When Sr2PtScO6 (space group #12) is calculated with r2SCAN, the average QTAIM atomic volume of Sr is 16.1 Å³, the average QTAIM atomic volume of Pt is 11.2 Å³, the average QTAIM atomic volume of Sc is 8.0 Å³ and the average QTAIM atomic volume of O is 12.7 Å³. When Nb12RuAl3 (space group #47) is calculated with r2SCAN, the average QTAIM atomic volume of Nb is 17.4 Å³, the average QTAIM atomic volume of Ru is 21.1 Å³ and the average QTAIM atomic volume of Al is 15.6 Å³. When HfRu2Al10 (space group #63) is calculated with r2SCAN, the average QTAIM atomic volume of Hf is 16.7 Å³, the average QTAIM atomic volume of Ru is 38.4 Å³ and the average QTAIM atomic volume of Al is 10.8 Å³. We ran r2SCAN on B3 aluminum arsenide and found that its average QTAIM atomic volume of Al is 7.4 Å³ and its average QTAIM atomic volume of As is 38.4 Å³. When Nb3CoAl3Ge2 (space group P-62m) is calculated with r2SCAN, the average QTAIM atomic volume of Nb is 15.7 Å³, the average QTAIM atomic volume of Co is 22.9 Å³, the average QTAIM atomic volume of Al is 7.3 Å³ and the average QTAIM atomic volume of Ge is 22.1 Å³. We ran r2SCAN on Hf4ZnC2Bi (space group P-6m2) and found that its average QTAIM atomic volume of Hf is 14.1 Å³, its average QTAIM atomic volume of Zn is 23.8 Å³, its average QTAIM atomic volume of C is 14.4 Å³ and its average QTAIM atomic volume of Bi is 28.5 Å³. We ran r2SCAN on Mg6PtAu5 (space group Immm) and found that its average QTAIM atomic volume of Mg is 5.6 Å³, its average QTAIM atomic volume of Pt is 29.8 Å³ and its average QTAIM atomic volume of Au is 28.5 Å³. When Am4S7 (space group #111) is calculated with r2SCAN, the average QTAIM atomic volume of Am is 19.4 Å³ and the average QTAIM atomic volume of S is 23.7 Å³. When CuGaCr4Te8 (space group #216) is calculated with r²SCAN+rVV10, the average QTAIM atomic volume of Cu is 17.3 Å³, the average QTAIM atomic volume of Ga is 18.6 Å³, the average QTAIM atomic volume of Cr is 12.2 Å³ and the average QTAIM atomic volume of Te is 34.5 Å³. We ran r²SCAN+rVV10 on ZnSn3Sb4 (space group R3m) and found that its average QTAIM atomic volume of Zn is 18.9 Å³, its average QTAIM atomic volume of Sn is 33.8 Å³ and its average QTAIM atomic volume of Sb is 39.8 Å³. When MnPd2Pt5 (space group #139) is calculated with r2SCAN, the average QTAIM atomic volume of Mn is 9.4 Å³, the average QTAIM atomic volume of Pd is 14.2 Å³ and the average QTAIM atomic volume of Pt is 16.5 Å³. We ran r2SCAN on CrMnCo2 (space group #123) and found that its average QTAIM atomic volume of Cr is 10.9 Å³, its average QTAIM atomic volume of Mn is 11.4 Å³ and its average QTAIM atomic volume of Co is 12.7 Å³. When Sr2BiAlS5 (space group #36) is calculated with r2SCAN, the average QTAIM atomic volume of Sr is 18.9 Å³, the average QTAIM atomic volume of Bi is 22.2 Å³, the average QTAIM atomic volume of Al is 5.4 Å³ and the average QTAIM atomic volume of S is 31.3 Å³. We ran r²SCAN+U on Mg2MnMoO6 (space group #1) and found that its average QTAIM atomic volume of Mg is 4.7 Å³, its average QTAIM atomic volume of Mn is 8.2 Å³, its average QTAIM atomic volume of Mo is 9.4 Å³ and its average QTAIM atomic volume of O is 13.0 Å³. We ran r2SCAN on La2(CN2)NI (space group #65) and found that its average QTAIM atomic volume of La is 20.6 Å³, its average QTAIM atomic volume of C is 6.5 Å³, its average QTAIM atomic volume of N is 17.1 Å³ and its average QTAIM atomic volume of I is 39.4 Å³. We ran r2SCAN on La2AgZn3Al4 (space group P-4m2) and found that its average QTAIM atomic volume of La is 23.3 Å³, its average QTAIM atomic volume of Ag is 26.0 Å³, its average QTAIM atomic volume of Zn is 23.3 Å³ and its average QTAIM atomic volume of Al is 15.0 Å³.